Calculated properties

Within LDA (VWN), a two-dimensional crystal of VSe2 (using the VS2 cell parameters) (remark: doubtful) is found to have a mean density of states in a window of roughly ±0.2 eV centred on EF of 0.691 states/eV per atom and a spin polarisation in the vicinity of the Fermi level of 4.36 %.
Within r2SCAN meta-GGA, In4GaAlN6 [Cm] (+2% uniaxial strain along [001]) is found to have a calculated electronic band gap of 0.7 eV.
Ag2InSn [P-6m2] was studied in DFT-LDA, where its formation enthalpy equals 0.1 eV/atom.
YAlN2 [Pmmn] was studied in mBJ (remark: doubtful), where its average electron effective mass equals 0.42 m0.
Within GGA-PBE, ordered Cd0.5Zn0.5 [P-6m2] is found to have a mean density of states in a window of roughly ±0.2 eV centred on EF of 0.299 states/eV per atom and an average vF of 12.50 10⁵ m/s.
Within GGA-PBEsol, BaPSe3 [P21/c] is found to have an average electron effective mass of 0.87 m0.
Within GGA-PBE, Li3SrScTe4 [P-43m] is found to have a bulk elastic modulus of 29 GPa.
ordered Mg0.5Zn0.5S0.5Se0.5 [P3m1] (+1.6% uniaxial strain parallel to [0001]) was studied in GGA-PBEsol (remark: without LO-TO splitting), where its ω_max(Γ) equals 349 1/cm.